Computed values

Zr4TeSSe6 [Pm] was studied in rev-vdW-DF2, where its ΔH_mix relative to Zr2SSe3 (Pmn21) and Zr2TeSe3 (Pmn21) equals 0.330 meV/atom.